r2SCAN predicts that AgRhSr$_2$ in P2$_1$/m has a principal EFG component V$_{zz}$ at the Rh site of 4.60 ×10²¹ V/m², a Rh quadrupolar asymmetry parameter η$_Q$ of 0.15, a principal EFG component V$_{zz}$ at the Ag site of 8.57 ×10²¹ V/m² and an Ag quadrupolar asymmetry parameter η$_Q$ of 0.84. r2SCAN gives Al$_9$Ru$_2$Y$_3$ in Immm a principal EFG component V$_{zz}$ at the Ru site of -4.84 ×10²¹ V/m², a Ru quadrupolar asymmetry parameter η$_Q$ of 0.75, an absolute value of the nuclear quadrupole coupling constant of ruthenium of 53.9 MHz and a position of the highest-frequency peak in the ruthenium NQR spectrum of 14.8 MHz. r2SCAN predicts that Ge$_3$In$_6$La$_7$Ni$_5$ in P-6 has a principal EFG component V$_{zz}$ at the Ge site of 10.7 ×10²¹ V/m², a Ge quadrupolar asymmetry parameter η$_Q$ of 0.04, an absolute value of the nuclear quadrupole coupling constant of germanium of 50.5 MHz and a position of the highest-frequency peak in the germanium NQR spectrum of 8.42 MHz. r2SCAN predicts that C$_6$FeK$_2$N$_6$Ni in Fm-3m has a principal EFG component V$_{zz}$ at the K site of 0.00 ×10²¹ V/m², a principal EFG component V$_{zz}$ at the Ni site of 0.00 ×10²¹ V/m², a principal EFG component V$_{zz}$ at the Fe site of 0.00 ×10²¹ V/m², a principal EFG component V$_{zz}$ at the C site of -6.01 ×10²¹ V/m², a C quadrupolar asymmetry parameter η$_Q$ of 0.00 and a principal EFG component V$_{zz}$ at the N site of -5.41 ×10²¹ V/m². r2SCAN predicts that Pd2BiAs in R-3m has a principal EFG component V$_{zz}$ at the Bi site of 31.1 ×10²¹ V/m², a Bi quadrupolar asymmetry parameter η$_Q$ of 0.00, an absolute value of the nuclear quadrupole coupling constant of bismuth of 318 MHz, a position of the highest-frequency peak in the bismuth NQR spectrum of 53.0 MHz, a principal EFG component V$_{zz}$ at the As site of 10.4 ×10²¹ V/m² and an As quadrupolar asymmetry parameter η$_Q$ of 0.00. r2SCAN gives ordered Hf$_{0.5}$Ti$_{0.5}$Ge$_2$ in Amm2 a principal EFG component V$_{zz}$ at the Hf site of 4.57 ×10²¹ V/m², a Hf quadrupolar asymmetry parameter η$_Q$ of 0.74, an absolute value of the nuclear quadrupole coupling constant of hafnium of 372 MHz, a position of the highest-frequency peak in the hafnium NQR spectrum of 75.1 MHz, a principal EFG component V$_{zz}$ at the Ti site of 0.47 ×10²¹ V/m² and a Ti quadrupolar asymmetry parameter η$_Q$ of 0.68. r2SCAN+U predicts that LiLa2CrO6 in P-1 has a principal EFG component V$_{zz}$ at the Li site of 0.147 ×10²¹ V/m², a Li quadrupolar asymmetry parameter η$_Q$ of 0.82, an absolute value of the nuclear quadrupole coupling constant of lithium of 0.142 MHz, a position of the highest-frequency peak in the lithium NQR spectrum of 0.079 MHz, a principal EFG component V$_{zz}$ at the Cr site of 8.82 ×10²¹ V/m² and a Cr quadrupolar asymmetry parameter η$_Q$ of 0.35. r2SCAN predicts that As$_2$Ca$_2$Mn in Ibam has a principal EFG component V$_{zz}$ at the Ca site of -1.10 ×10²¹ V/m², a Ca quadrupolar asymmetry parameter η$_Q$ of 0.77, an absolute value of the nuclear quadrupole coupling constant of calcium of 1.08 MHz, a position of the highest-frequency peak in the calcium NQR spectrum of 0.217 MHz, a principal EFG component V$_{zz}$ at the Mn site of 1.50 ×10²¹ V/m² and a Mn quadrupolar asymmetry parameter η$_Q$ of 0.60. r2SCAN+rVV10 predicts that I$_6$InK$_2$Rb$_3$ in C2/m has a principal EFG component V$_{zz}$ at the K site of 0.22 ×10²¹ V/m², a K quadrupolar asymmetry parameter η$_Q$ of 0.14, an absolute value of the nuclear quadrupole coupling constant of potassium of 0.326 MHz, a position of the highest-frequency peak in the potassium NQR spectrum of 0.164 MHz, a principal EFG component V$_{zz}$ at the In site of 0.42 ×10²¹ V/m² and an In quadrupolar asymmetry parameter η$_Q$ of 0.10. r2SCAN predicts that CaCuSScTe$_2$ in Cmcm has a principal EFG component V$_{zz}$ at the Te site of 10.6 ×10²¹ V/m², a Te quadrupolar asymmetry parameter η$_Q$ of 0.19, a principal EFG component V$_{zz}$ at the S site of 3.96 ×10²¹ V/m², a S quadrupolar asymmetry parameter η$_Q$ of 0.25, an absolute value of the nuclear quadrupole coupling constant of sulfur of 6.65 MHz and a position of the highest-frequency peak in the sulfur NQR spectrum of 3.36 MHz. r2SCAN gives KTlH2Cl4 in I422 a principal EFG component V$_{zz}$ at the K site of 0.34 ×10²¹ V/m², a K quadrupolar asymmetry parameter η$_Q$ of 0.00, an absolute value of the nuclear quadrupole coupling constant of potassium of 0.491 MHz, a position of the highest-frequency peak in the potassium NQR spectrum of 0.245 MHz, a principal EFG component V$_{zz}$ at the Tl site of 0.191 ×10²¹ V/m² and a Tl quadrupolar asymmetry parameter η$_Q$ of 0.00. r2SCAN predicts that AgF$_{12}$Ga$_3$K$_2$ in R-3m has a principal EFG component V$_{zz}$ at the Ga site of -8.84 ×10²¹ V/m², a Ga quadrupolar asymmetry parameter η$_Q$ of 0.14, an absolute value of the nuclear quadrupole coupling constant of gallium of 36.6 MHz and a position of the highest-frequency peak in the gallium NQR spectrum of 18.3 MHz. r2SCAN predicts that Hf$_4$ZnZr in P4/mmm has a principal EFG component V$_{zz}$ at the Zr site of -2.13 ×10²¹ V/m², a Zr quadrupolar asymmetry parameter η$_Q$ of 0.00, an absolute value of the nuclear quadrupole coupling constant of zirconium of 9.05 MHz, a position of the highest-frequency peak in the zirconium NQR spectrum of 2.71 MHz, a principal EFG component V$_{zz}$ at the Zn site of -1.73 ×10²¹ V/m² and a Zn quadrupolar asymmetry parameter η$_Q$ of 0.00. r2SCAN predicts that CoP$_2$RuSr in I-4m2 has a principal EFG component V$_{zz}$ at the P site of 1.35 ×10²¹ V/m² and a P quadrupolar asymmetry parameter η$_Q$ of 0.94. r2SCAN predicts that InNa$_2$S$_4$Ti in P2/m has a principal EFG component V$_{zz}$ at the In site of 3.79 ×10²¹ V/m², an In quadrupolar asymmetry parameter η$_Q$ of 0.06, an absolute value of the nuclear quadrupole coupling constant of indium of 70.8 MHz, a position of the highest-frequency peak in the indium NQR spectrum of 11.8 MHz, a principal EFG component V$_{zz}$ at the Ti site of 7.77 ×10²¹ V/m² and a Ti quadrupolar asymmetry parameter η$_Q$ of 0.01. r2SCAN predicts that HfRh$_2$Y in P4/mmm has a principal EFG component V$_{zz}$ at the Y site of 5.81 ×10²¹ V/m², an Y quadrupolar asymmetry parameter η$_Q$ of 0.00, a principal EFG component V$_{zz}$ at the Hf site of -2.47 ×10²¹ V/m², a Hf quadrupolar asymmetry parameter η$_Q$ of 0.00, an absolute value of the nuclear quadrupole coupling constant of hafnium of 201 MHz and a position of the highest-frequency peak in the hafnium NQR spectrum of 43.1 MHz. r2SCAN predicts that AsBa$_2$NNi in P4/mmm has a principal EFG component V$_{zz}$ at the N site of -3.57 ×10²¹ V/m², a N quadrupolar asymmetry parameter η$_Q$ of 0.00, an absolute value of the nuclear quadrupole coupling constant of nitrogen of 1.76 MHz and a position of the highest-frequency peak in the nitrogen NQR spectrum of 1.32 MHz. r2SCAN predicts that In$_5$Sb in Amm2 has a principal EFG component V$_{zz}$ at the Sb site of 5.78 ×10²¹ V/m², a Sb quadrupolar asymmetry parameter η$_Q$ of 0.34, an absolute value of the nuclear quadrupole coupling constant of antimony of 75.9 MHz and a position of the highest-frequency peak in the antimony NQR spectrum of 22.3 MHz. r2SCAN predicts that Y2Co2Ga in Immm has a principal EFG component V$_{zz}$ at the Ga site of 7.12 ×10²¹ V/m², a Ga quadrupolar asymmetry parameter η$_Q$ of 0.51, an absolute value of the nuclear quadrupole coupling constant of gallium of 29.4 MHz and a position of the highest-frequency peak in the gallium NQR spectrum of 15.3 MHz. r2SCAN gives AlIrO$_6$Pb in P-31c a principal EFG component V$_{zz}$ at the O site of 8.47 ×10²¹ V/m², an O quadrupolar asymmetry parameter η$_Q$ of 0.74, an absolute value of the nuclear quadrupole coupling constant of oxygen of 5.24 MHz and a position of the highest-frequency peak in the oxygen NQR spectrum of 1.45 MHz. r2SCAN predicts that Ca$_2$Ge$_2$InLi in Pnma has a principal EFG component V$_{zz}$ at the Li site of -0.018 ×10²¹ V/m², a Li quadrupolar asymmetry parameter η$_Q$ of 0.80, an absolute value of the nuclear quadrupole coupling constant of lithium of 0.018 MHz, a position of the highest-frequency peak in the lithium NQR spectrum of 0.010 MHz, a principal EFG component V$_{zz}$ at the In site of 1.14 ×10²¹ V/m² and an In quadrupolar asymmetry parameter η$_Q$ of 0.66. r2SCAN+U predicts that LaCu3Pd4O12 in Im-3 has a principal EFG component V$_{zz}$ at the La site of 0.00 ×10²¹ V/m², a principal EFG component V$_{zz}$ at the Cu site of -8.05 ×10²¹ V/m², a Cu quadrupolar asymmetry parameter η$_Q$ of 0.30, an absolute value of the nuclear quadrupole coupling constant of copper of 42.8 MHz, a position of the highest-frequency peak in the copper NQR spectrum of 21.7 MHz and a principal EFG component V$_{zz}$ at the O site of -13.9 ×10²¹ V/m². r2SCAN gives ScAuGe in P-62m a principal EFG component V$_{zz}$ at the Sc site of -0.20 ×10²¹ V/m², a Sc quadrupolar asymmetry parameter η$_Q$ of 0.23, an absolute value of the nuclear quadrupole coupling constant of scandium of 1.06 MHz and a position of the highest-frequency peak in the scandium NQR spectrum of 0.227 MHz. r2SCAN gives Au$_3$C$_3$Ta$_2$V$_4$ in C2/c a principal EFG component V$_{zz}$ at the Ta site of 8.84 ×10²¹ V/m², a Ta quadrupolar asymmetry parameter η$_Q$ of 0.05, an absolute value of the nuclear quadrupole coupling constant of tantalum of 677 MHz and a position of the highest-frequency peak in the tantalum NQR spectrum of 145 MHz.